* Na2MnI2Cl2 (C2/m, no. 12): r2SCAN+U+rVV10 average Bader volume per Na atom 9.6 Å3, average Bader volume per Mn atom 12.9 Å3, average Bader volume per I atom 50.0 Å3, average Bader volume per Cl atom 33.6 Å3